Simulation summary

Compound	Space group	System	Method	Remark	Result
HfAsO4F	#12	Cl_O (site 1 of 3), 1 in 16	r2SCAN	-	M_tot per cell 1 Bohr magnetons; largest atomic spin magnetic moment 0.283 Bohr magnetons
SnSi2	#10	As_Si (site 2 of 4), 1 in 16	PBEsol	doubtful	M_tot per cell 0.116 Bohr magnetons; largest atomic spin magnetic moment 0.017 Bohr magnetons
In3AlAs4	#160	V_As× (site 6 of 8), 48-atom cell	HISS	doubtful	M_tot per cell 1 Bohr magnetons
HfGeO4	#125	Y_Hf, 1 in 8	PBEsol	-	M_tot per cell 0.989 Bohr magnetons; largest atomic spin magnetic moment 0.036 Bohr magnetons
KTlCl2	#166	H_i×, 28-atom cell	r2SCAN	-	M_tot per cell 1 Bohr magnetons
NpOSe	#129	V_O×, 24-atom cell	HSEsol	-	M_tot per cell 26 Bohr magnetons; largest atomic spin magnetic moment 2.791 Bohr magnetons
Ga2SeTe2	#9	P_Se, 1 in 6	PBEsol+D3	-	M_tot per cell 0.999 Bohr magnetons; largest atomic spin magnetic moment 0.267 Bohr magnetons
epsilon-InSe	-	Cl_Se (site 1 of 2), 1 in 16	r²SCAN+D3(BJ)	doubtful: the moment doesn't fit the electron count, so bands are partly filled on this k-mesh	M_tot per cell 0.557 Bohr magnetons; largest atomic spin magnetic moment 0.052 Bohr magnetons
MgCd3S2Se2	R3m	Ag substituting for Mg, 1 in 4	HSE06	doubtful	M_tot per cell 1 Bohr magnetons
half-Heusler LiZnAs	F-43m	neutral As vacancy, 48-atom cell	r2SCAN	doubtful	M_tot per cell 0.333 Bohr magnetons; largest atomic spin magnetic moment 0.018 Bohr magnetons
delafossite CuGaO2	-	Re_Ga, 25% Re	AM05	doubtful: the moment doesn't fit the electron count, so bands are partly filled on this k-mesh	M_tot per cell 2.141 Bohr magnetons; largest atomic spin magnetic moment 1.629 Bohr magnetons
KYO2	#194	H_i×, 32-atom cell	AM05	doubtful	M_tot per cell 0.337 Bohr magnetons; largest atomic spin magnetic moment 0.016 Bohr magnetons
MgLa2GeO6	R-3	Cu substituting for Ge, 1 in 4	mTASK	-	M_tot per cell 1 Bohr magnetons; largest atomic spin magnetic moment 0.511 Bohr magnetons
Sc2InAl5N8	#6	V_Al× (site 2 of 5), 32-atom cell	r²SCAN+D3(BJ)-ATM	-	M_tot per cell 3 Bohr magnetons; largest atomic spin magnetic moment 0.632 Bohr magnetons
layered perovskite K2ZnF4	-	V_F× (2-fold site), 35-atom cell	r2SCAN	-	M_tot per cell 1 Bohr magnetons; largest atomic spin magnetic moment 0.115 Bohr magnetons
HgZn2S2Se	#156	Ag_Hg, 1 in 4	r2SCAN	doubtful: the moment doesn't fit the electron count, so bands are partly filled on this k-mesh	M_tot per cell 0.556 Bohr magnetons; largest atomic spin magnetic moment 0.090 Bohr magnetons
ZnVF5	#15	v_Zn×, 28-atom cell	r2SCAN	-	M_tot per cell 6 Bohr magnetons; largest atomic spin magnetic moment 1.236 Bohr magnetons
monoclinic LaVO4	-	As_O (site 1 of 4), 1 in 16	PBEsol+SOC	-	M_tot per cell 0.993 Bohr magnetons; largest atomic spin magnetic moment 0.307 Bohr magnetons; maximum on-site orbital magnetic moment (absolute value) 0.015 Bohr magnetons
delafossite LaCuO2	-	Na_La, 1 in 8	r2SCAN	-	M_tot per cell 1.999 Bohr magnetons; largest atomic spin magnetic moment 0.174 Bohr magnetons
chalcopyrite ZnSnP2	-	Mg_Sn, 1 in 10	PBEsol	doubtful	M_tot per cell 0.438 Bohr magnetons; largest atomic spin magnetic moment 0.024 Bohr magnetons
CsNaCuP	P21/m	Sn substituting for P, 1 in 8	PBEsol	-	M_tot per cell 0.976 Bohr magnetons; largest atomic spin magnetic moment 0.108 Bohr magnetons
Al4P3As	Pmm2	Pb substituting for Al (next to 4 P), 1 in 16	PBEsol	doubtful: the moment doesn't fit the electron count, so bands are partly filled on this k-mesh	M_tot per cell 0.888 Bohr magnetons; largest atomic spin magnetic moment 0.100 Bohr magnetons
Ca2SiS4	#40	Si_S× (5-fold site), 28-atom cell	rev-vdW-DF2	-	M_tot per cell 2 Bohr magnetons; largest atomic spin magnetic moment 0.425 Bohr magnetons
MgHfO3	#148	Mg_Hf×, 70-atom cell	optB88-vdW	-	M_tot per cell 2 Bohr magnetons; largest atomic spin magnetic moment 0.361 Bohr magnetons